Computed values

Calculations on Cl5Ge2H in P21/c with HSE06+D3 yield an average volume per atom of 29.4 Å³ per atom.

Calculations on ordered Ir2Si0.5Ge0.5 in Pmn21 (in the Co4SiGe lattice) with DFT (r2SCAN) yield a Debye temperature from elastic wave velocities of 541.0 K.